Task: estimate the r2SCAN+rVV10 result for an unsupported 3-cation-layer (111) slab cleaved from ferroelectric o-Hf0.5Zr0.5O2 (Pca21) (polar axis c, Hf and Zr in alternate planes, with 4 × (O replaced by 2 F) on each face per 45 Å² cell) (remark: not checked against measurements; it may have no barrier to the lower form; only metastable; the k-mesh can miss a band edge).
Answer: electron affinity E_vac − EC (bulk EC, surface with negative bound polarization charge) 5.40 eV